Calculated properties

Crystal  Symmetry  System  Functional  Result  experiment
hexagonal Pd$_{2}$Si  -  (10$\bar{1}$0) in-plane biaxial strain of -1%  mBEEF  calculated electronic band gap 0.0 eV  unstrained Pd2Si (P-62m): band gap = 0 eV (a metal, no gap)
trigonal Mo$_{3}$Co$_{4}$Sn$_{2}$  P$\bar{3}$m1  +3.38% shear deformation between [1$\bar{1}$00] and [0001]  HISS  magnetic moment per atom 0.9 μB/atom  -
rhombohedral In$_{2}$Al$_{5}$P$_{5}$Sb$_{2}$  R3m  -  PET-OMat-S (machine-learned potential)  atomic volume 25 Å³/atom  -
MgSn5O6  P4mm  +2% biaxial strain in the (001) plane  r2SCAN+D3(BJ)  strain perpendicular to the (001) plane -1.883 %  -